Q: What does r²SCAN give for the (121) surface of InScO3 in No. 62 (O-terminated, with 3 O beneath)?
A: The E_CBM − ESS (lowest unoccupied surface state) is 0.64 eV and the average surface stress (fxx + fyy)/2 (positive in tension) is 2.3 N/m.

Task: estimate the r²SCAN+U result for the (110) surface of Ba3MnSb2O9 in C2/c (ending in half a plane of Ba2Mn2 over O).
Answer: E_CBM − ESS (lowest unoccupied surface state) 0.65 eV and average surface stress (fxx + fyy)/2 (positive in tension) -0.1 N/m

Task: estimate the r²SCAN+U result for the (110) surface of MoScO4 in No. 60 (O-terminated, with Mo beneath).
Answer: E_CBM − ESS (lowest unoccupied surface state) 0.13 eV and average surface stress (fxx + fyy)/2 (positive in tension) -1.5 N/m

Task: estimate the r²SCAN result for the (101) surface of BaB4O7 in Pnma (ending in B2O3 over BaO2).
Answer: E_CBM − ESS (lowest unoccupied surface state) 1.56 eV and average surface stress (fxx + fyy)/2 (positive in tension) 0.4 N/m

Q: What does r²SCAN give for the (0001) surface of IrRuF6 in No. 148 (terminated by a half-occupied layer of Ir, with 3 F beneath)?
A: The E_CBM − ESS (lowest unoccupied surface state) is 0.15 eV and the average surface stress (fxx + fyy)/2 (positive in tension) is 0.1 N/m.

Q: What does r²SCAN+rVV10 give for the (110) surface of C16H6O8Zn2 in C2/c (ending in O over O and H)?
A: The E_CBM − ESS (lowest unoccupied surface state) is 0.11 eV and the average surface stress (fxx + fyy)/2 (positive in tension) is -0.4 N/m.

Task: estimate the r²SCAN result for the (001) surface of V2ZnNa2O7 in No. 113 (terminated by 2 Na, with 2 O beneath).
Answer: E_CBM − ESS (lowest unoccupied surface state) 0.12 eV and average surface stress (fxx + fyy)/2 (positive in tension) -0.6 N/m

Q: What does r²SCAN give for the (001) surface of SnSr2 in No. 62 (Sr-terminated, with Sn beneath)?
A: The E_CBM − ESS (lowest unoccupied surface state) is 0.19 eV and the average surface stress (fxx + fyy)/2 (positive in tension) is -0.2 N/m.

Task: estimate the r²SCAN+rVV10 result for the (10-10) surface of CaAgSb in P63mc (ending in half a plane of Ca over AgSb).
Answer: E_CBM − ESS (lowest unoccupied surface state) 0.10 eV and average surface stress (fxx + fyy)/2 (positive in tension) -1.0 N/m

Task: estimate the r²SCAN result for the (010) surface of SnBeAsP in No. 9 (As-terminated, with Sn beneath).
Answer: E_CBM − ESS (lowest unoccupied surface state) 0.39 eV and average surface stress (fxx + fyy)/2 (positive in tension) 0.5 N/m

Q: What does r²SCAN give for the (001) surface of Ag3YP2S8 in No. 15 (P-terminated, with 2 S and S beneath)?
A: The E_CBM − ESS (lowest unoccupied surface state) is 0.74 eV and the average surface stress (fxx + fyy)/2 (positive in tension) is 0.1 N/m.

Task: estimate the r²SCAN+rVV10 result for the (110) surface of ordered In0.5Al0.5Sb in No. 122 (Sb-terminated, with InAl beneath).
Answer: E_CBM − ESS (lowest unoccupied surface state) 0.13 eV and average surface stress (fxx + fyy)/2 (positive in tension) 0.5 N/m

Task: estimate the r²SCAN result for the (11-20) surface of Ga4CdP4S in No. 160 (Ga4CdP4S-terminated, with Ga4CdP4S beneath).
Answer: E_CBM − ESS (lowest unoccupied surface state) 0.40 eV and average surface stress (fxx + fyy)/2 (positive in tension) 0.6 N/m

Task: estimate the r²SCAN result for the (001) surface of ordered Mg0.75Zn0.25O in No. 47 (terminated by a half-occupied layer of ZnO, with MgO beneath).
Answer: E_CBM − ESS (lowest unoccupied surface state) 0.84 eV and average surface stress (fxx + fyy)/2 (positive in tension) 1.5 N/m

Q: What does r²SCAN give for the (001) surface of perovskite InLaO3 (terminated by 2 O, with O beneath)?
A: The E_CBM − ESS (lowest unoccupied surface state) is 0.69 eV and the average surface stress (fxx + fyy)/2 (positive in tension) is 1.7 N/m.

Q: What does r²SCAN give for the (100) surface of LiCa2C3H in No. 127 (Ca-terminated, with C beneath)?
A: The E_CBM − ESS (lowest unoccupied surface state) is 0.65 eV and the average surface stress (fxx + fyy)/2 (positive in tension) is 0.7 N/m.